Simulation summary

Au₅Cu₆Zn (Immm, orthorhombic), Ga atom occupying an Au lattice site (site 2 of 3), 1 out of 15; PET-MAD-S 1.6 (machine-learned potential); substitutional energy -0.12 eV